DFT results

[HSE06 hybrid DFT] BeF2 in P6222, (10-11) surface, 13.3 Å film: theoretical band gap = 8.4 eV
[PBE0@PBE] SbBr₃ in R3̄, 2D sheet, 3 layers: theoretical band gap = 4.2 eV
[DFT (PBE)] TiW₄(0001) surface in R3̄m, 13.8 Å film: density of states within about 0.2 eV of the Fermi level = 0.684 states/eV per atom
[DFT (PBEsol)] Pb₂SO₅ in C2/m: theoretical widest gap near the Fermi level = 3.088 eV, theoretical gap between filled and empty levels = 3.088 eV
[RPBE+D3] rutile-type SiO₂(100) surface, 8.4 Å film (remark: doubtful: it includes the strain energy of another functional's geometry): surface energy = 1.3 J/m²; vs measured: SiO2 (amorphous): mean surface energy 0.259 J/m² (296 K, surface enthalpy, dried precipitated silica gel, heat of solution calorimetry)
[DFT (PBE)] Ta in Im-3m: density of states within about 0.2 eV of the Fermi level = 1.304 states/eV per atom, mean Fermi velocity = 6.122 10⁵ m/s
[DFT (PBEsol)] alpha-Zr(101̄0) surface in P6₃/mmc, 5.5 Å film: theoretical band gap = 0.0 eV; vs measured: bulk Zr (hexagonal, P63/mmc): band gap 0 eV (a metal, no gap)
[DFT (PBE)] orthorhombic MnCoSi in Pnma, (100) surface, 11.4 Å film: magnetic moment = 1.3 μB per atom